[DFT-LDA] CaTlO6I in P312: energy of formation = -1.13 eV/atom
[DFT (r2SCAN)] Y3Ni2O6 in I4/mmm: elastic constant C33 = 271.8 GPa, elastic constant C44 = 18.01 GPa, Poisson's ratio (Hill average) = 0.344
[DFT (PBEsol)] Ni5Sb in Cmmm: bulk modulus = 205 GPa
[DFT (PBEsol)] KMgBO3 in C2/c (remark: doubtful): hole mass (harmonic mean over directions) = 2.786 m_e
[hybrid DFT (HSE06)] B2NP in P3m1, biaxial ε∥ = +3%, (10-10) plane: lowest optical phonon at the zone centre (negative if imaginary) = 299.6 cm⁻¹
[DFT (PBEsol)] MgZn4Te4Se in I-4: energy of formation = -0.52 eV/atom
[PET-OMat-S (machine-learned potential)] Sc2Sn in I4/mmm (remark: doubtful: it relaxed to a cell whose proportions differ from the given one's by over 8%; without LO-TO splitting): top optical phonon = 221 cm-1
[r²SCAN+D3(BJ)] Rb2NaLi3H6 in C2: energy of formation = -0.37 eV/atom
[SevenNet-l3i5 (machine-learned potential)] CuInSb in P3m1 (remark: without LO-TO splitting): top optical phonon = 153 cm-1
[hybrid DFT (HSE06)] Cd3In in Pm-3m: volume = 23.1 Å³/atom
[optB88-vdW] rhombohedral Sb2Te3, -1.6% [1-100] uniaxial strain: energy relative to the unstrained cell = 1.327 meV/atom, uniaxial stress, positive in tension = -0.783 GPa
[DFT (r2SCAN)] In2AlN3 in P3m1, at p = 15 GPa: change in volume = -7.759 %
[MS1] NaIrTe2 in P63/mmc, biaxial ε∥ = -1.5%, (0001) plane: calculated smallest direct gap = 0.933 eV
[DFT (r2SCAN)] RbAuS2 in P4/mbm (remark: without LO-TO splitting): top optical phonon = 331 cm-1
[hybrid DFT (HSE06)] GaAlN2 in R3m, +3.6% biaxial strain in the (0001) plane, other dimensions held: calculated band gap = 3.38 eV
[DFT (r2SCAN)] CaB2SiO6 in R-3: calculated band gap = 6.73 eV
[DFT (r2SCAN)] Sc2PN in P4/mmm: density of states within about 0.4 eV of the Fermi level = 0.071 states/eV per atom, highest zone-centre vibration of the computed cell = 459.8 cm⁻¹
[GW (G0W0@HSE06)] ScInN2 in R3m, -0.75% [0001] uniaxial strain: calculated band gap = 2.41 eV
[DFT (PBEsol)] chalcopyrite CuInTe2: density = 6.078 g/cm³, mean distance to the nearest neighbour = 2.620 Å, lattice constant a = 6.183 Å, lattice constant c = 12.39 Å, mean distance from Te to its 4 nearest neighbours = 2.686 Å; vs experimental value: density = 6.02 g/cm³ (298 K), a = 6.179, c = 12.365 Å (chalcopyrite, 298 K)
[DFT (r2SCAN)] InAl2P3 in Imm2, biaxial ε∥ = +1.2%, (001) plane: calculated smallest direct gap = 1.980 eV
[optB88-vdW] NiCoS2 in P-4m2, +1.5% uniaxial strain along [100]: calculated band gap = 0.00 eV
[PET-MAD-S 1.6 (machine-learned potential)] Y4SbS3 in I4/mmm: lowest optical phonon at the zone centre (negative if imaginary) = 58.12 cm⁻¹
[DFT (PBEsol)] YSc2AlN4 in Pmmm: lowest optical phonon at the zone centre (negative if imaginary) = -155.9 cm⁻¹
[hybrid DFT (HSE06)] Cd3HgS2Se2 in R3m: energy of formation = -0.65 eV/atom